| formula | functional | remark | thermochemical threshold energy at 0 K [eV] |
|---|---|---|---|
| gas-phase negative ion formation via e⁻ + SnHCl → SnH⁻ + Cl | PBE0-D3(BJ)//ωB97X-D3(BJ) | not checked against measurements | 2.63 |
| gas-phase dissociative electron attachment e⁻ + Nb(NtBu)H3 → NbH3 + NtBu⁻ | ωB97M-V//ωB97X-D3(BJ) | not checked against measurements; unsure, as CCSD(T) disagrees; a structure keeps a stray imaginary mode | 5.49 |
| gas-phase electron-impact dissociative ionization GeH2(GeH3) + e⁻ → GeH3⁺ + GeH2 + 2e⁻ | PBE0-D3(BJ)//ωB97X-D3(BJ) | not checked against measurements | 10.03 |
| gas-phase electron-impact dissociative ionization NCl2 + e⁻ → Cl⁺ + NCl + 2e⁻ | B2GP-PLYP-D3(BJ)//ωB97X-D3(BJ) | not checked against measurements | 14.72 |
| gas-phase dissociative ionization e⁻ + PbMe → Pb⁺ + CH3 + 2 e⁻ | r2SCAN-D4//ωB97X-D3(BJ) | not checked against measurements | 8.56 |
| the gas-phase dissociative ionization e⁻ + Rh(EtCp)(CO)2 → Rh(EtCp)(CO)⁺ + CO + 2 e⁻ | ωB97M-V//ωB97X-D3(BJ) | not checked against measurements; far from the other functionals | 8.64 |
| gas-phase dissociative ionization e⁻ + MoCp(OH) → MoCp⁺ + OH + 2 e⁻ | B2GP-PLYP-D3(BJ)//ωB97X-D3(BJ) | not checked against measurements | 11.15 |
| gas-phase electron-impact dissociative ionization GeClBr3 + e⁻ → Cl⁺ + GeBr3 + 2e⁻ | B2GP-PLYP-D3(BJ)//ωB97X-D3(BJ) | not checked against measurements | 16.51 |
| gas-phase dissociative ionization e⁻ + PH2(vinyl) → PH2 + C2H3⁺ + 2 e⁻ | PBE0-D3(BJ)//ωB97X-D3(BJ) | not checked against measurements | 12.06 |
| gas-phase dissociative electron attachment e⁻ + InMe2(NH2) → InMe(NH2)⁻ + CH3 | ωB97M-V//ωB97X-D3(BJ) | not checked against measurements; a structure keeps a stray imaginary mode | 1.29 |
| gas-phase dissociative electron attachment e⁻ + SiEtCl2 → SiEtCl⁻ + Cl | ωB97M-V//ωB97X-D3(BJ) | not checked against measurements | 2.50 |
| the gas-phase dissociative ionization e⁻ + SiF2(NH2) → SiF(NH2) + F⁺ + 2 e⁻ | ωB97M-V//ωB97X-D3(BJ) | not checked against measurements | 21.78 |